orthorhombic BaSrAg4Ge2Si2 (Amm2), biaxial ε∥ = +1.5%, (001) plane by r²SCAN -> wavenumber of the lowest-lying optical phonon at the Brillouin zone centre (negative if imaginary) 45.41 1/cm
tetragonal Ba4Se3Te (I4/mmm), uniaxial strain ε = +1% along [110] by GGA-PBEsol -> wavenumber of the lowest-lying optical phonon at the Brillouin zone centre (negative if imaginary) 46.21 1/cm, mean high-frequency relative permittivity 5.694, mean long-wavelength refractive index 2.386